Calculated properties

Within PET-MAD-S 1.6 (machine-learned potential), tetragonal Al2CaPb2Zr(100) surface (I4mm) (4.3 Å thick film) is found to have a surface energy of 0.9 J/m^2.
Within PBE+D3, tetragonal Hg2In(100) surface (I4/mmm) (9.2 Å thick film) is found to have a surface energy of 0.5 J/m^2.
The point defect Ta_Nb in cubic NbNiSi (F-43m) (1/8 substitution) was studied in GGA-PBEsol, where its ΔE_sub equals 0.1 eV.
orthorhombic B2NiTa(001) surface (Pnma) (12.2 Å thick film) was studied in r²SCAN, where its work function φ equals 4.9 eV.
rhombohedral Fe4Mn3(0001) surface (R-3m) (5.6 Å thick film) was studied in GGA-PBEsol (remark: doubtful), where its density of states within about 0.2 eV of the Fermi energy equals 1.058 states/eV per atom, its spin polarization P close to the Fermi level equals -2.26 % and its largest on-site spin moment equals 2.670 Bohr magnetons.
tetragonal Al2CoPtRu2(110) surface (P4mm) (8.2 Å thick film) was studied in GGA-PBEsol, where its work function φ equals 4.8 eV.
Within GGA-PBE, the (001) surface of stishovite (SiO2) (P42/mnm) (8.1 Å film) is found to have an average nearest-neighbor distance of 1.705 angstrom, a film thickness t from the outermost nuclear positions of 7.019 angstrom and a separation of the closest pair of atoms of 1.669 angstrom.
tetragonal ordered Hf0.5Ti0.5GeO4 (I-4) was studied in MACE-MPA-0+D3(BJ) (machine-learned potential), where its elastic stiffness coefficient c44 equals 57.89 GPa.
orthorhombic ordered Hf0.5Ti0.5Si (Pmn21) was studied in r²SCAN+SOC, where its density of states within about 0.4 eV of the Fermi energy equals 0.315 states/eV per atom.
A slab model of the (11-20) surface of C2SiTa (approximately 10 Å thick, indexed in the ordered unit cell, with Zr on the outermost Ta sites) was studied in r²SCAN+SOC, where its density of states within about 0.2 eV of the Fermi energy equals 0.281 states/eV per atom.
Within rev-vdW-DF2, I substituting for Se (site 2 of 2) in Pb4SSe3 (Pmm2) (8.33% I) is found to have an a-axis lattice constant of 4.345 angstrom, a b-axis lattice constant of 12.31 angstrom, a c-axis lattice parameter of 4.363 angstrom, a mean dopant–neighbour distance over the 6 closest atoms of 3.315 angstrom and a relative change in mean atomic volume of 1.625 %.
monoclinic C3Ge8Si3Sn6 (Pm) was studied in SevenNet-0 (machine-learned potential), where its longitudinal acoustic velocity (polycrystalline average) equals 3.954 km/s, its polycrystalline shear wave velocity equals 1.876 km/s and its Θ_D (elastic) equals 223.8 K.
Within GGA-PBE, monoclinic Ba3O10PbS2 (Cm) is found to have a calculated band gap of 3.5 eV.
orthorhombic Al2CoNi(010) surface (Pmc21) (14.8 Å thick film) was studied in revPBE, where its density of states within about 0.2 eV of the Fermi energy equals 0.586 states/eV per atom.
Within r²SCAN, zinc-blende Si0.5Ge0.5(110) surface (7.9-Å-thick slab passivated with hydrogen) is found to have an IP of 4.7 eV.
Within GGA-PBE, WC-type niobium(III) nitride(11-20) surface (5.9 Å thick film) is found to have a surface energy of 2.8 J/m^2.
Experiment gives CdSe (wurtzite, P63mc) an electron affinity of 4.95 eV (300 K). wurtzite cadmium(II) selenide(11-20) surface (4.3 Å thick film) was studied in HSE06@PBE, where its E_vac − E_CBM equals 3.5 eV.
Within r²SCAN, a sheet of tetradymite (Bi2Te2S) (R-3m) (1 layer) is found to have a hole conductivity effective mass (directional harmonic mean) of 0.348 m_e.
Within MS2, monoclinic B4N3P(010) surface (Cm) (6.8 Å thick film) is found to have an IP of 5.8 eV.
Within GGA-PBEsol, the (11-20) surface of B2NP (R3m) (5.8 Å film) is found to have a calculated band gap of 1.1 eV.
Within GGA-PBEsol, a neutral C vacancy (site 2 of 3) in TiTaNbC3 (Imm2) (30-atom cell) is found to have an average outward displacement of the defect's nearest neighbors of 0.095 angstrom and a maximum atomic displacement in the host lattice of 0.100 angstrom.
Within PET-OMat-S (machine-learned potential), rhombohedral AlSi2 (R-3m) is found to have a volume of 18 Å^3/atom.
Within PET-OMat-S (machine-learned potential), tetragonal FeNiSi2Y (I-4m2) is found to have a formation energy per atom of -0.8 eV per atom.
The point defect Nb_i× in tetragonal niobium monophosphide (NbP) (I41md) (36-site supercell, μ_P at the P-rich limit) was studied in AM05 (remark: doubtful: it includes the strain energy of another functional's geometry), where its defect formation energy equals 6.5 eV.
Within GGA-PBEsol, trigonal BaHSiTl (P3m1) is found to have an a-axis lattice constant of 4.511 angstrom, a c-axis lattice parameter of 5.218 angstrom, a mass density of 6.695 g cm⁻³, an average nearest-neighbor distance of 2.359 angstrom and a separation of the closest pair of atoms of 2.071 angstrom.
Within DFT-LDA, the point defect Al_Cd in tetragonal CdSe2Sn (P4/mmm) (1/8 substitution) is found to have a density of states within about 0.4 eV of the Fermi energy of 0.187 states/eV per atom.
monoclinic aluminum orthoniobate(100) surface (11.6 Å thick film) was studied in GGA-PBE, where its calculated band gap equals 3.4 eV.
alpha-O5SV was studied in HSE (remark: doubtful), where its calculated max. energy gap near E_F equals 3.247 eV.
trigonal ordered GaP0.5As0.5(11-20) surface (P3m1) (3.9 Å thick film) was studied in PET-MAD-S 1.6+D3(BJ) (machine-learned potential), where its surface energy equals 0.7 J/m^2.
The point defect Li_i× in trigonal AsClTi (P3m1) ((0001)-oriented, in-plane biaxial strain of +1%, supercell size 27 atoms) was studied in GGA-PBE (remark: doubtful), where its total magnetization of the cell equals 0.285 Bohr magnetons and its largest on-site spin moment equals 0.032 Bohr magnetons.
Within GGA-PBEsol, the point defect Ta_Nb in hexagonal MoN3Nb2 (P-6m2) (1/8 substitution) is found to have a ΔE_sub of 0.1 eV.
orthorhombic ordered Hf0.5Ti0.5O2(010) surface (P21212) (5.1 Å thick film) was studied in GGA-PBEsol, where its surface energy equals 1.2 J/m^2.